Compound  Space group  System  Theory  Remark  Maximum site-projected spin moment [μB]
In3Ga2As3Sb2  Cm  neutral In vacancy (next to 1 As and 3 Sb), 30-atom cell  r²SCAN  -  0.124
Mg$_{2}$GeO$_{4}$  #227  neutral Ge monovacancy (V$_{Ge}$), 28-atom cell  GGA-PBEsol  doubtful: the cell, or its vacuum, may be too small for this result  0.706
manganese iridium bromide MnIrBr6  C2/c  -  vdW-DF-cx  -  3.802
FeSbO$_{4}$  -  (110)-oriented slab, about 7 Å thick (on the ordered crystal's own axes)  GGA-PBE  -  2.596